Computed values

Crystal, Symmetry, Case, Method, Remark, Result
gas-phase intermediate on the protolysis route from Rh(CH₂CHCH₂)(CO)₂ + HI to RhI(CO)₂ + CH₃CHCH₂, -, "singlet, with only the breaking Rh–C and forming Rh–I bonds present among the reacting bonds", ωB97X-D3(BJ), -, scissile Rh–C bond distance 2.18 Å; Mayer bond order of the Rh–C bond broken in the reaction 1.68; scissile H–I bond distance 2.91 Å; Mayer bond order of the H–I bond broken in the reaction 0.03; Rh–I distance (bond formed in the reaction) 2.64 Å; Rh-I Mayer bond order (bond formed by the reaction) 0.87
bare TiN(100), -, "reaction pyrrole → C4H4N* + H* (by C-H scission, with the H going to the surface's N), 1.16 nm² cell, gas at 10 Pa", transition-state theory on rev-vdW-DF2//r2SCAN+rVV10, this method missed its lab check on sticking probabilities; its electronic state is in doubt; with estimated vibrations, log10[k(250 °C)/s⁻¹] for the adsorbed precursor state reacting 1.9
splitting of a free VOBr molecule into neutral VO and Br fragments, -, -, ωB97M-V//ωB97X-D3(BJ), not checked against measurements, 0 K bond dissociation energy 3.83 eV
CH₃NH₂(ads) → CH₃(ads) + NH₂(ads) on Rh(111), -, -, RPBE//rev-vdW-DF2, not checked against measurements, reaction energy for separately adsorbed reactants and products 0.47 eV
the Σ41 (540)[001] symmetric tilt grain boundary in fcc Ir, -, -, r2SCAN meta-GGA, -, minimum Ir-Ir internuclear distance 2.39 Å
"free-standing SnO₂ in the rutile structure (P42/mnm, (100) slab, thickness = 6 cation layers)", -, "2×1 surface unit cell, area 30 Å², NH₃ adsorbed on both sides, 2 on each", r2SCAN+rVV10, not checked against measurements, "interlayer separation Δz between cation planes 1 and 2 (plane 1 at the surface, two-face average) 2.398 Å; interlayer separation Δz between cation planes 2 and 3 (plane 1 at the surface, two-face average) 2.376 Å; interlayer separation Δz between cation planes 3 and 4 (plane 1 at the surface, two-face average) 2.377 Å"
the aqueous cleavage of the Si-F bond of SiH2(SiH3)-F (a cluster model of silicon after a halogen's etch) by water, -, "3 further explicit waters, in pure water, associative path", r2SCAN-D4/SMD//B3LYP-D4, this method missed its lab check, "Gibbs free energy of the reactant complex relative to the separated reactants at 25 °C 18.7 kJ/mol; ΔG of the first intermediate (adduct) vs. separated reactants at 25 °C 18.1 kJ/mol; relative Gibbs energy of the adduct INT2 (25 °C, separated reactants as zero) 53.5 kJ/mol; ΔGPC relative to isolated reactants (T = 25 °C) 22.8 kJ/mol"
the gas-phase ligand exchange TaF5 + SiH2Cl2 → TaHF4 + SiHCl2F, -, -, CCSD(T)//ωB97X-D3(BJ), "not checked against measurements; its basis overbinds saddles with such heavy atoms, so the barrier is probably too low", "ΔH‡ (298 K, singlet path, vs. separated reactants) 60.2 kJ/mol"
RhCl(CO)₂ + AlI₂ → Rh(CO)₂ + AlClI₂ reaction with all species adsorbed on Al/Rh-terminated RhAl(110), -, -, RPBE//rev-vdW-DF2, this method puts whole depositions too far uphill; a pose with a barely broken bond is lower, reaction energy for separately adsorbed reactants and products -0.73 eV
bond scission in a free La(NH₂)₃ molecule to form La(NH₂)₂ and NH₂, -, -, CCSD(T)//ωB97X-D3(BJ), not checked against measurements, 0 K bond dissociation energy 3.99 eV
W₂N, I4₁/amd, Al-for-W substitution (Al_W), r2SCAN meta-GGA, -, "partial charge on aluminum from Bader analysis 2.00 e; Al site moment, m(Al) 0.0 μ_B; V_rel -1.1 Å³; shortest Al-N interatomic distance 2.02 Å"
gaseous YH2, -, name: yttrium dihydride, B2GP-PLYP-D3(BJ)//ωB97X-D3(BJ), not checked against measurements, vertical ionization energy 6.27 eV; ionization energy (adiabatic) 6.20 eV; vertical electron affinity 0.77 eV; electron affinity E(optimized neutral) − E(optimized anion) 0.82 eV; vertical detachment energy of the anion 0.85 eV